| Formula | Symmetry | Method | Result |
|---|---|---|---|
| Na2SrZnBi2 | R-3m | DFT-HSE06 | mean atomic volume 35.5 Å³ per atom |
| monoclinic GeOF<sub>2</sub> | C2/c | rev-vdW-DF2 | heat of formation -2.07 eV per atom |